1. Pt₄Cr (space group P1̄), (100) in-plane biaxial strain of -3.6%: MACE-MPA-0 (machine-learned potential) strain energy E_s 41.21 meV atom⁻¹, average in-plane normal stress (+ tensile, − compressive) -12.52 GPa
2. platinum dinitride (PtN₂) (space group Pa3̄), ε_[001] = +1%, uniaxial: PET-OMat-S (machine-learned potential) strain energy E_s 1.809 meV atom⁻¹, uniaxial stress (tension positive) 6.176 GPa
3. TaNbAu8Ag2 (space group P4/mmm), +1.5% uniaxial strain along [001]: GGA-PBEsol (remark: doubtful) strain energy E_s 0.499 meV atom⁻¹
4. AlGa₂N₃ (space group P3m1), +2% biaxial strain in (0001), no Poisson relaxation: GGA-PBEsol strain energy E_s 12.02 meV atom⁻¹, average in-plane normal stress (+ tensile, − compressive) 8.908 GPa
5. MoMg₃N₄ (space group Pmn2₁), (010) in-plane biaxial strain of +1.5%: GGA-PBEsol strain energy E_s 3.118 meV atom⁻¹, average in-plane normal stress (+ tensile, − compressive) 2.719 GPa
6. Ge₃Sn₈C (space group P3m1), (0001) in-plane biaxial strain of +3%: GFN1-xTB (tight binding) (remark: doubtful: it relaxed to a cell whose proportions differ from the given one's by over 8%) strain energy E_s 13.72 meV atom⁻¹, average in-plane normal stress (+ tensile, − compressive) 2.526 GPa
7. Al₅Ni₄Ru (space group P4/mmm), ε_[001] = +1.5%, uniaxial: SevenNet-l3i5 (machine-learned potential) strain energy E_s 0.792 meV atom⁻¹, uniaxial stress (tension positive) 1.343 GPa
8. hexagonal Mn3Ge (space group P63/mmc), +1.5% uniaxial strain along [0001]: MACE-MPA-0 (machine-learned potential) strain energy E_s 1.801 meV atom⁻¹, uniaxial stress (tension positive) 3.203 GPa
9. AlAuTi (space group P6₃/mmc), (101̄0) in-plane biaxial strain of +0.75%: EAM (force field) strain energy E_s 0.860 meV atom⁻¹, average in-plane normal stress (+ tensile, − compressive) 1.018 GPa
10. InSn₂AgTe₄ (space group P2/m), (100) in-plane biaxial strain of -1.5%: PET-OMAD-S (machine-learned potential) strain energy E_s 2.322 meV atom⁻¹, average in-plane normal stress (+ tensile, − compressive) -0.908 GPa
11. trizinc divanadate (Zn₃V₂O₈) (space group R3̄m), (0001) in-plane biaxial strain of -1%: GGA-PBEsol strain energy E_s 1.791 meV atom⁻¹, average in-plane normal stress (+ tensile, − compressive) -2.145 GPa
12. TiZrHf₄S₂Se₁₀ (space group P1), (001) in-plane biaxial strain of +3%: rev-vdW-DF2 strain energy E_s 9.926 meV atom⁻¹, average in-plane normal stress (+ tensile, − compressive) 2.110 GPa
13. zincblende SiGe, ε_[001] = -1%, uniaxial: Tersoff (force field) strain energy E_s 0.722 meV atom⁻¹, uniaxial stress (tension positive) -1.081 GPa
14. AgAu₈ (space group I4/mmm), ε_[110] = +0.5%, uniaxial: PET-OMat-S (machine-learned potential) strain energy E_s 0.022 meV atom⁻¹, uniaxial stress (tension positive) 0.123 GPa
15. NbTa₃O₁₀ (space group P1), ε_[100] = -1.5%, uniaxial: PET-OMat-S+D3(BJ) (machine-learned potential) strain energy E_s 1.292 meV atom⁻¹, uniaxial stress (tension positive) -2.315 GPa
16. RhFeLa₂Ge₄ (space group Amm2), (010) in-plane biaxial strain of +0.75%: GGA-PBEsol strain energy E_s 1.087 meV atom⁻¹, average in-plane normal stress (+ tensile, − compressive) 1.327 GPa